Q: What does MACE-MPA-0 (machine-learned potential) give for FeNi [C2/c, no. 15]?
A: The total energy with respect to the Pmmn-ordered phase is -4.194 meV per atom.

Task: estimate the rev-vdW-DF2 result for HfZrO$_{4}$ (HZO) [P$\bar{4}$m2, no. 115].
Answer: total energy with respect to the Pmmn-ordered phase -0.644 meV per atom